Computed values

When monoclinic Cd3MgSTe3 in Cm is calculated with HSEsol, the hole effective mass mh* harmonically averaged over directions is 0.314 m_e, the polycrystalline shear modulus in the Voigt-Reuss-Hill approximation is 15.61 GPa, the Young's modulus E in the Hill approximation is 42.15 GPa, the highest Γ-point phonon frequency of the simulation cell is 326.2 cm-1, the energy relative to the composition-weighted average of MgCd3Te4 and MgCd3S4 in their I-42m forms is 18.10 meV/atom and the ν (Hill average) is 0.350.

We ran rev-vdW-DF2 on monoclinic S3TeW2 in Pm and found that its hole effective mass mh* harmonically averaged over directions is 0.907 m_e.

When Na2SrPbI6 in R3 is calculated with WC, the hole effective mass mh* harmonically averaged over directions is 1.579 m_e.

We ran rev-vdW-DF2+U on monoclinic Cs2MgNa2O4Zn in C2 (remark: doubtful) and found that its hole effective mass mh* harmonically averaged over directions is 2.724 m_e.